First-principles data

K5H4F [Immm] by DD-RSH-CAM => computed widest gap near the Fermi level 6.804 eV, computed gap between filled and empty levels 6.804 eV
SiTeI [C2/m, no. 12] by r2SCAN+D3(BJ) => lattice constant a 15.09 Å, lattice constant b 3.912 Å, lattice constant c 8.014 Å, β of the conventional cell 115.5 °
Ga2Al4P5Se [Cm, no. 8], far pair by r2SCAN => interaction energy of the pair (negative for attraction) 0.116 eV
BaAu2SiS3Se [P1, no. 1] by PET-MAD-S 1.6 (machine-learned potential) => shear modulus (Hill average) 11.35 GPa, Young's modulus (Hill average) 30.62 GPa, Poisson's ratio (Hill average) 0.349
Ba3W2O9 [R-3c, no. 167], point defect Gd_W, 1 in 4 by r2SCANh (remark: doubtful) => computed widest gap near the Fermi level 2.147 eV
Fe2Ni3Cu [P4/mmm, no. 123] by r2SCAN => lattice constant a 2.515 Å, lattice constant c 10.52 Å, density 8.769 g/cm³, mean distance to the nearest neighbour 2.493 Å, shortest distance between two atoms 2.489 Å
SnSi5 [Cmc21, no. 36], neutral point defect V_Si (site 3 of 5), 36-atom cell, Sn-rich by r2SCAN (remark: doubtful: a label or description may not fit the structure that was computed) => formation energy 3.4 eV
wurtzite InN [P63mc], Mn substituting for In, 12.5% Mn by OFR2 => net spin moment of the cell 3.972 μB, largest spin moment on one atom 3.569 μB
Mg2Cd2HgTe5 [C2], neutral Te vacancy (next to 1 Cd, 1 Hg and 2 Mg), 30-atom cell by HSE06 => computed widest gap near the Fermi level 2.144 eV, computed gap between filled and empty levels 2.144 eV
Si3CSn2 [Cm, no. 8] by LDA (remark: doubtful: it includes the strain energy of another functional's geometry) => formation energy 0.3 eV/atom
beta-lithium phosphate, point defect N_O (site 3 of 3), 1 in 16 by HSE06 => substitution energy 5.6 eV
K2PbSn2Se4 [C2/m, no. 12] by MS1 => computed smallest direct gap 0.973 eV